HSE06 + one-dimensional multiphonon theory predicts that the Au_Ga defect in gallium(III) phosphide (M_tot = 2 μ_B at q = 0, M_tot = 1 μ_B at q = -1) (remark: the spin is unsure; from an extrapolated curve; other routes probably dominate; such values missed their lab check badly, and real capture can be far faster) has a direct MPE hole capture cross section at 300 K (initial charge -1) of 4.6e-17 cm², a direct MPE hole capture cross section at 150 K (initial charge -1) of 2.9e-18 cm², a direct MPE hole capture cross section at 450 K (initial charge -1) of 2.9e-16 cm², a direct multiphonon hole capture coefficient at 300 K for the defect in charge state -1 of 6.6e-10 cm³/s and an apparent activation energy Eσ for hole capture at charge -1, from the cross-section near 300 K of 0.12 eV.

DD-r²SCAN + one-dimensional multiphonon theory with HSE06 coupling predicts that the C_i defect in monoclinic hafnium dioxide (total magnetic moment 1 μB for q = -1 and 0 μB for q = -2, metastable configuration at q = -1) (remark: one charge is never the lowest (negative U); depends on where the coupling is taken; such values missed their lab check badly, and real capture can be far faster) has a σn(T = 300 K) for direct multiphonon capture of an electron at a defect of charge -1 of 9.5e-22 cm².